Calculated properties

DFT (r2SCAN) run on tetragonal BaGa₃Si (barium gallium silicide) in I4mm, No. 107, neutral silicon antisite on the gallium site (Si_Ga) (4-fold site), 45-site supercell finished: density of states within about 0.4 eV of the Fermi level = 0.253 states/eV per atom
DFT-LDA run on orthorhombic BaSnS₃ (barium tin sulfide) in Pnma, No. 62, (001) slab, 21.8 Å slab (remark: doubtful: it includes the strain energy of another functional's geometry) finished: surface energy = 0.74 J/m²
TM run on monoclinic La₃Y₂ScTe₆ (lanthanum yttrium scandium telluride) in C2/m, No. 12 finished: density of states within about 0.4 eV of the Fermi level = 0.670 states/eV per atom
HISS run on hexagonal Ni₅Ge₃ (nickel germanide) in P6₃/mcm, No. 193 finished: density of states within about 0.4 eV of the Fermi level = 0.229 states/eV per atom
PET-MAD-S 1.6 (machine-learned potential) run on tetragonal Mo-Ru-Al compound Mo₂RuAl₅ in P4/mmm, No. 123, neutral aluminum vacancy (V_Al) (next to 8 Al and 4 Mo), 32 atoms per supercell, pure elements as reference finished: formation energy = 1.55 eV
DFT (PBEsol) run on MgTaIr2 in P4/mmm, neutral Ir vacancy, 32-atom cell, from the pure elements finished: formation energy = 2.13 eV
PBE0@PBE run on TaNO in C2/m, (001) surface, 6.4 Å film finished: electron affinity = 3.19 eV
HISS run on (112̄0) trigonal BaFeTeO₆ surface in P312, No. 149, 5.1 Å slab finished: electron affinity = 4.91 eV
optPBE-vdW run on Cu3Au-type VPt₃, aluminum at the platinum position (Al_Pt), sublattice concentration 1/24 (remark: doubtful: it includes the strain energy of another functional's geometry) finished: substitution energy = -1.09 eV
PBEsol+DMFT run on Mn5Al in Cmmm finished: largest lasting moment of a d shell in the paramagnet = 2.644 μB, largest instantaneous moment of a d shell = 3.037 μB
DFT (PBEsol) run on tetragonal K₂CuNiF₆ (potassium copper nickel fluoride) in I4/mmm, No. 139 finished: lattice constant a = 5.613 Å, lattice constant c = 8.066 Å
DFT (r2SCAN) run on rhombohedral Y₃ScO₆ (yttrium scandium oxide) in R3̄, No. 148, tantalum at the scandium position (Ta_Sc) (site 2 of 2), sublattice concentration 1/4 finished: net spin moment of the cell = 2 μB, largest spin moment on one atom = 1.228 μB